| Compound | Symmetry | System | Method | Remark | Result |
|---|---|---|---|---|---|
| cubic MnCoRhAs | F-43m, no. 216 | - | DFT-r2SCAN | - | ρ 9.14 g/cm3; decomposition energy (negative if stable) 102 meV atom⁻¹; cohesive energy of the solid 4.35 eV/atom; DOS at the Fermi level 0.25 per eV per atom |
| MnCu4C2S2 | P1 | - | r2SCAN+rVV10 | - | maximum on-site magnetic moment 4.09 μB; magnetisation μ_0M 0.01 T; modulus of the electron spin polarization P(E_F) 4 %; ferromagnetic stabilization energy relative to the lowest competing magnetic order -100 meV per magnetic atom |
| AgMg2(PO4)2 | P21/c | - | DFT-r2SCAN | the magnetic order is undecided | maximum on-site magnetic moment 0.50 μB; magnetisation μ_0M 0.08 T; ferromagnetic stabilization energy relative to the lowest competing magnetic order 0.0 meV per magnetic atom |
| hexagonal Sc3BeC2H2F | P63mc, no. 186 | - | DFT-r2SCAN | - | magnetization M 0.0 Bohr magnetons per atom |
| tetragonal Ni2Pd5Cu4Au | P4/mmm, no. 123 | - | DFT-PBEsol | - | ρ 11.64 g/cm3; decomposition energy (negative if stable) 31 meV atom⁻¹; DOS at the Fermi level 0.84 per eV per atom |
| orthorhombic VO | Pmmn, no. 59 | - | DFT-HSE06 | - | calculated band gap 3.2 eV |
| tetragonal HfCu2 | I4/mmm, no. 139 | no spin | DFT-r2SCAN | - | bulk modulus 148 GPa |
| triclinic Ni2MoO6 | P1, no. 1 | - | r2SCAN+U | - | atomic volume 12 Å³ per atom |